Within r2SCAN+rVV10, an F atom (in ClFH; bonded to Cl) of reacted ClF3 (split into ClF (on H) and 2 × F (on Ge)) on Ge(100)-(2×1), with one H on each dimer atom (coverage 0.78 per nm²) (remark: other products may be lower) is found to have a bonded F–Cl distance of 1.79 Å and a height above the topmost non-hydrogen atom of the adsorbate-free surface of 3.6 Å.

The reaction O-H* + O-SiH2Me* → (O)2SiHMe* + H2 (later ligand exchange; following O-H* + SiH3Me → O-SiH2Me* + H2; the grafted Si is bonded to one O of the surface) on amorphous SiO2 with a surface OH concentration of 4.1 per nm² (1.45 nm² simulation cell) was studied in RPBE//r2SCAN+rVV10 (remark: r2SCAN+rVV10 missed its lab check on barriers; one patch of a glass that a learned potential made), where its Ea equals 1.45 eV and its reverse barrier from the adsorbed products equals 2.08 eV.

the reaction Ni(Me-amd)* → Ni(CH3NC(CH3)NCH2)* + H* on Al-terminated NiAl(100) (Me-amd: N,N'-dimethylacetamidinate) was studied in RPBE//rev-vdW-DF2 (remark: this method puts whole depositions too far uphill), where its energy of reaction with all species adsorbed separately equals -0.29 eV.

An O atom (bonded to 3 In; 3.18 Å from the defect) at an O vacancy holding two H (charge +2; as one H on metal and a hydroxyl; the missing O was bonded to 2 In and 2 Ga; nearest metals Ga at 2.0 Å, In at 2.3 Å, Ga at 2.3 Å, In at 3.0 Å and In at 3.3 Å) in amorphous InGaO_x (In/Ga = 1/1) was studied in HSE06 on r2SCAN geometries (remark: such values missed their lab check; a learned potential made the glass; the sign means little, as η is near 1), where its ¹⁷O quadrupole coupling C_Q (eQV_zz/h) equals 3.32 MHz.

Within r2SCAN meta-GGA, vanadium at the silicon position next to an interstitial fluorine atom in 4H-SiC (4H, q = +2, Si site (4 × C at 1.88–1.89 Å)) (remark: such values missed their lab check) is found to have an initial-state C 1s core-level binding-energy shift relative to the perfect crystal (single atom 2.0 Å from the defect center, lower value of the 2 inequivalent sites at that distance) of 1.07 eV, a mean C 1s BE shift vs. defect-free bulk in the initial-state approximation (2 atoms 2.0 Å from the defect centre, higher-valued of 2 groups at this distance) of 1.15 eV, an initial-state shift in C 1s core-electron binding energy (ΔCEBE) from its perfect-crystal value, for a single atom 2.4 Å from the defect center of 2.49 eV, an initial-state shift in C 1s core-electron binding energy (ΔCEBE) from its perfect-crystal value, for a single atom 3.0 Å from the defect center of 2.32 eV, an initial-state EB(defective) − EB(pristine) for Si 2p, averaged over 2 atoms 3.0 Å from the defect center of 0.79 eV and a mean Si 2p BE shift vs. defect-free bulk in the initial-state approximation (2 atoms 3.2 Å from the defect centre, lower-valued of 2 groups at this distance) of 1.02 eV.

Within HSE06 hybrid DFT, the Ni(Y) defect in cubic Y2O3 (Y site, CN = 6 (O), d_avg = 2.28 Å, M = 1 μB (q = -2), 0 μB (q = -3), metastable at q = -2) (remark: it has rearranged away from the named sites; such barriers missed their lab check, and real ones can be far lower) is found to have an electron capture barrier Eb (classical, CCD, initial charge state q = -2) of 0.13 eV and a Marcus barrier for electron capture in charge state -2 of 0.12 eV.

Within r2SCAN meta-GGA, Pt_i at the undissociated 60° dislocation core in cubic Si in Fd-3m (Burgers vector 1/2⟨110⟩, line along ⟨110⟩, glide plane (111), core structure: glide set, with a 5/7 ring and its core atoms paired along the line, one defect per 15.4 Å of line) is found to have a shortest interatomic distance to Pt at the core in charge state 0 of 2.33 Å, a Löwdin charge on Pt at the dislocation core in charge state 0 of 0.28 e, a distance from the dislocation core center to the most stable site, q = 0 of 1.7 Å and a ΔV/V (Voronoi) of its most favorable site in the clean core (q = 0) of 3.6 %.

a shorted capacitor of tetragonal (P4mm) BaTiO3 (001) on SrO-ended SrRuO3(001) and under SrO-ended SrVO3(001) (17 cation planes thick, ending in TiO2, cubic perovskite SrRuO3 and cubic perovskite SrVO3 strained to fit the film, abrupt single-domain model, polarized away from the top interface, reached by spontaneous reversal from the opposite polarity, at the interface that the polarization points away from) was studied in r2SCAN+rVV10 (remark: not checked against measurements), where its distance between the film's outermost cation plane and the first electrode plane equals 2.00 Å, its vertical buckling in the electrode's terminating layer at the interface equals 0.11 Å, its electrode Bader charge (half nearest the interface) equals 1.81 e/nm², its mean Bader charge on the outermost oxygen atoms of the film equals -1.31 e and its Δz_max of the film's O beyond its outermost cations equals 0.14 Å.

Within RPBE, Ni 6-atom cluster supported on TiN(111) with a complete F layer occupying the next layer of N sites (before reaction with the surface) (remark: the same calculation in r2SCAN+rVV10 missed its lab check; a larger cell may hold a lower, longer shape; rests on an intact structure that is metastable against reacting with the surface; an idealized termination; the flat form isn't level) is found to have an E_upright/heaped − E_flat of -0.85 eV.

Within binary-encounter-Bethe (BEB) theory on G0W0 levels//ωB97X-D3(BJ), gaseous Mg(OH)(Me-amd) (name: (N,N'-dimethylacetamidinato)(hydroxo)magnesium) (remark: not checked against measurements) is found to have a total ionization cross section at an incident electron energy of 10 eV of 0.345 Å², a total ionization cross section at an incident electron energy of 12 eV of 1.27 Å², a total ionization cross section at an incident electron energy of 15 eV of 3.24 Å², a total ionization cross section at an incident electron energy of 20 eV of 7.63 Å², a total ionization cross section at an incident electron energy of 30 eV of 13.9 Å² and a total ionization cross section at an incident electron energy of 50 eV of 19.2 Å².

Within r2SCAN + harmonic transition-state theory, an O vacancy near the interface of orthorhombic HfO2(100) on amorphous Al2O3 (0.0 Å into the amorphous Al2O3 from interface 1, total charge +1, reaction: H in the O vacancy → the vacancy + H on a nearby anion) (remark: one path at one site in one model; only H's modes are counted; no tunnelling; not checked against measurements) is found to have a KIE (kH/kD) of the forward reaction at 125 °C of 1.9 and a KIE (kH/kD) of the forward reaction at 400 °C of 1.6.

amorphous indium gallium magnesium oxide (In:Ga:Mg = 1:1:1 in atomic ratio) with interstitial hydrogen (154-atom cell, configuration 4) was studied in HSE06 (relaxed in HSE06) (remark: a learned potential made the glass; the activation energy is too high, to judge by measurements on In-Ga-Zn oxides), where its long-range migration barrier from the lowest-energy site, charge state +1 equals 1.47 eV.

Within r2SCAN+rVV10, a top Hf atom (originally bonded to 6 F; already out on the surface, 6.3 Å from its lattice site) carrying 3 Cl (the surface has 3 F fewer) on fluorinated m-HfO2(-111) with 18.3 F/nm² (with surface reconstruction, 1.31 nm² surface cell) (remark: the surface has many rebuilt forms, and lower ones may exist; the surface is metastable, as it has a lower form) is found to have a Bader charge on Hf of 2.60 e, a summed ligand Bader charge of -1.81 e, a Δz(Hf), outward positive of 0.01 Å, a shortest surface bond of the Hf atom of 2.17 Å and a number of surface atoms still bonded to the Hf atom of 3.

Within r2SCAN meta-GGA, an As vacancy decorated with 2 F near the interface of Al2O3 on an As-terminated In0.5Ga0.5As(001) substrate (at a depth of 1.1 Å in In0.5Ga0.5As, measured from interface 1 between its upper As-terminated (001) face and Al2O3) (remark: one site in one model; not checked against measurements) is found to have a binding energy of 2 F relative to free atoms (positive = bound), in charge state +1 before and after of 11.43 eV, a binding energy of 2 F relative to free atoms (positive = bound), in charge state 0 before and after of 11.36 eV, a binding energy of 2 F relative to free atoms (positive = bound), in charge state -1 before and after of 11.56 eV, a binding energy relative to 2 free F atoms (positive if bound), Fermi level at the VBM of In0.5Ga0.5As of 11.43 eV, a binding energy relative to 2 atomic F (positive if bound), Fermi level at the center of the In0.5Ga0.5As bandgap of 11.43 eV and a binding energy of 2 F atoms with respect to free atoms, positive for bound, Fermi level at the In0.5Ga0.5As conduction-band edge of 11.43 eV.

Within HSE06-D3(BJ) on r2SCAN+rVV10 geometries, single Si atom on free-standing 1H-MoS2 (monolayer), two S vacancies, one per face, at the shortest possible distance (remark: r2SCAN+rVV10 missed the one such barrier measured; bonds of the sheet break open; only between two bound sites, not for getting free; assumes that the spin changes freely; partly strain, at r2SCAN+rVV10's lattice constant) is found to have a penetration barrier through the sheet from the landing site of 2.39 eV.

A free-standing wire, 0.57 nm across and running along [110], of cubic AuAl2 in Fm-3m (6 atoms per unit cell, composition Al4Au2) was studied in r2SCAN meta-GGA, where its broken-bond fraction of the ideal bulk-truncated structure (bulk bonds ≤ 3.12 Å) equals 46 % and its undercoordinated atom fraction (as cut, before relaxation) equals 100 %.

Within HSE06 on r2SCAN geometries, an O atom (bonded to 3 In and 1 Zn; 3.04 Å from the defect) at interstitial H (charge +1; as a hydroxyl; nearest metals In at 2.6 Å, In at 2.7 Å, In at 2.7 Å, In at 2.8 Å and In at 2.9 Å) in amorphous InZnO_x (In/Zn = 1/1) (remark: such values missed their lab check; a learned potential made the glass) is found to have a ¹⁷O quadrupole coupling C_Q (eQV_zz/h) of 4.50 MHz.

the reaction ZrF4* + AlI2* → AlFI2* + ZrF3* on Al-terminated D023-ZrAl3(110) was studied in rev-vdW-DF2 (remark: this method missed its lab check), where its ETS − EIS, with the reactants adsorbed separately as the initial state equals 0.84 eV.

The (V(O) + V(O)) complex in monoclinic HfO2 (first O site 4-coordinate by Hf, mean 2.20 Å, second O site 4-coordinate by Hf, mean 2.20 Å, spin-only moments 0 μB (charge -2) and 1 μB (charge -3)) was studied in HSE06 hybrid DFT (remark: the spin is unsure; such values missed their lab check), where its relaxation energy in charge state -2, from the equilibrium geometry of charge state -3 equals 0.55 eV, its Huang–Rhys factor S for relaxation in charge state -2 from the geometry of charge state -3 equals 13, its energy of the effective phonon mode at charge -2, 1D configuration coordinate for the -2/-3 transition equals 29 meV, its relaxation energy in charge state -3, from the equilibrium geometry of charge state -2 equals 0.51 eV, its Huang–Rhys factor S for relaxation in charge state -3 from the geometry of charge state -2 equals 11 and its energy of the effective phonon mode at charge -3, 1D configuration coordinate for the -2/-3 transition equals 28 meV.

Within r2SCAN meta-GGA, an O atom (bonded to 3 Ga; 2.75 Å from the defect) at interstitial H (charge -1; as a hydroxyl; nearest metals Zn at 2.5 Å, Ga at 2.6 Å, Ga at 2.6 Å, Zn at 2.7 Å and Zn at 2.9 Å) in amorphous GaZnO_x (Ga/Zn = 1/1) (remark: not checked against measurements; a learned potential made the glass; metals trap two of the electrons; without the cell's charged background, about 0.2 eV higher per unit of positive charge; with the core hole its sign may differ) is found to have an initial-state O 1s core-level shift (CLS) from the mean O binding energy in the defect-free film of -0.11 eV and an O 1s binding energy shift without final-state effects, relative to the same atom in the absence of the defect of -0.26 eV.

Within HSE06 hybrid DFT, the S(O) defect in wurtzite ZnO (charge +1, spin 1/2, about C1 symmetry, nucleus: O with 4 Zn at 1.94 to 1.99 Å, 3.28 Å from the atom with the most spin) (remark: this charge is never the stable one; not fully relaxed; probably depends on the cell's size; sensitive to the k-mesh; the sign means little, as η is near 1) is found to have a ¹⁷O NQCC of 0.58 MHz and a ηQ of 0.95.

Within r2SCAN meta-GGA, interstitial Ir in low-density vitreous SiO2 (q = +1, average of the lowest-energy sites of the cells) (remark: the glass is a bond-switching model) is found to have an Ir Bader charge of 0.45 e and a net spin magnetization of 1 Bohr magnetons.

Within rev-vdW-DF2, the reaction WO2Cl2(g) + 3/2 N2H4(g) → W(s) + 3/2 N2(g) + 2 HCl(g) + 2 H2O(g) (remark: this method missed its lab check, putting depositions too far uphill) is found to have a ΔE_elec of reaction of 0.47 eV, a reaction free energy at 200 °C with each gas at 1 bar of -1.81 eV, a reaction free energy at 300 °C with each gas at 1 bar of -2.22 eV and a reaction free energy at 400 °C with each gas at 1 bar of -2.62 eV.

Within RPBE on rescaled rev-vdW-DF2 geometries, Ga substituting for one Si atom in the top layer of the Ni/Si-terminated NiSi(010) surface (indexed with b < a < c) (remark: the same calculation in rev-vdW-DF2 missed its lab check on pure metals) is found to have a substitution energy of Ga for Si (Ga referenced to gas-phase GaH3 minus 3/2 H2, Si to solid Si) of -1.37 eV and a segregation energy ΔE_seg referenced to a like site 5.0 Å beneath the surface (negative values favour this site) of -0.53 eV.